Calculated properties

ZnBeTe2 [P-4m2]; PBEsol, with HSE06's band energies; acoustic-phonon contribution to the hole resistivity, to the nearest 5%: 5 %; hole momentum relaxation time: 67 fs; hole mobility parallel to the c axis of a uniaxial crystal: 230 cm² V⁻¹ s⁻¹; μ_h (best axis, full matrix elements): 310 cm² V⁻¹ s⁻¹; abs(S) at n_h = 10¹⁸ cm⁻³ (same model): 330 uV/K; HSE06 valence-band density-of-states mass: 0.35 mₑ
Mn₆TmGe₆(101̄1) surface [P6/mmm]; r²SCAN; WF: 4.5 eV
SnSc₄N₃(101̄2) surface [P6₃/mmc]; r²SCAN; WF: 3.1 eV
MoInO₄ [Cmmm]; r2SCAN+U (remark: without scattering by spins); r2SCAN+U phonon thermal conductivity in the a direction at room temperature from Boltzmann transport theory: 14.23 W/m·K; lattice thermal conductivity along the b axis at room temperature (BTE, r2SCAN+U): 9.80 W/m·K; r²SCAN+U Boltzmann transport lattice thermal conductivity κ_lat along [001] at room temperature: 27.57 W/m·K; lattice thermal conductivity along the most conductive direction at room temperature (BTE, r2SCAN+U): 27.57 W/m·K; average lattice thermal conductivity of the isotopically pure crystal at room temperature (BTE, r2SCAN+U): 17.37 W/m·K